Within HSE06 ΔSCF on r²SCAN+rVV10 geometries, a surface Ga atom (bonded to 3 O, and to F of the adsorbate; 1.4 Å below the adsorbate-free surface's top heavy atom) beside intact adsorbed BF3 on non-crystalline InGaZnO₄ carrying 6.9 OH per nm² of surface (θ = 0.86 nm⁻²) (remark: its lab check passed, but had no case like this; one small patch, and a learned potential made the glass; the surface is metastable, as it has a lower form; partly dissociated, with a bond stretched by over 18%; a bond of the surface opens) is found to have a ΔBE(Ga 2p3/2) vs. the substrate peak of 1.09 eV.